PET-OMAD-S (machine-learned potential) predicts that ordered Si0.5Sn0.5 (No. 8) (+0.75% isotropic strain within the (001) plane) has a mean atomic volume of 26.7 Å^3/atom.
PBE gives MnHfO3 (No. 161) (remark: not the ground state) a mean atomic volume of 12.3 Å^3/atom.